When La₃Mg₄Lu (space group P4/mmm) ((001) in-plane biaxial strain of +1.5%) is calculated with r2SCAN, the density of states within about 0.2 eV of the Fermi level is 1.092 states/eV per atom, the energy relative to the unstrained cell is 1.985 meV/atom and the mean in-plane stress, positive in tension is 0.606 GPa.

We ran vdW-DF2 on CH₈N₄O₄Te (space group P1̄) (remark: doubtful: it includes the strain energy of another functional's geometry) and found that its energy of formation is -0.38 eV per atom.

When Mg₂HgS₂Te (space group I4̄m2) (same cell size and shape as Cd₂HgS₂Te) is calculated with HSE06, the calculated band gap is 1.71 eV.

When BaZnCd6 (space group P4/mmm) (-1% biaxial strain in the (110) plane) is calculated with HSE06, the volume is 26.1 Å³ per atom.